Calculations on a film of Nb3Pb on 3C-SiC(110) with DFT-r2SCAN yield a specific interfacial energy of 1.40 J m⁻².
With r2SCAN+rVV10 with HSE06 band edges, we obtain for a P63/mmc Zn(0001) contact on Cmc21 Y3GaO6(110) (remark: this method failed a lab check: a barrier's change between two metals on one substrate) a Φ_Bn of 2.00 eV and a Φ_Bp of 3.43 eV.
With DFT-r2SCAN, we obtain for the amorphous-SiO2/mostly crystalline HfO2 interface with an oxide layer of Sc and Ti in a 75:25 ratio (remark: a learned potential made the glass) a shift in threshold voltage of -0.134 V, a thickness gain of 2.207 Å and an energy per cation with respect to the bulk crystalline oxide of 0.218 eV.
Calculations on P-3m1 Ag2F(10-10) on F-43m GaP(110) with r2SCAN+rVV10 with HSE06 band edges (remark: this method failed a lab check: a barrier's change between two metals on one substrate) yield a Φ_Bn of 1.81 eV and a Φ_Bp of 0.40 eV.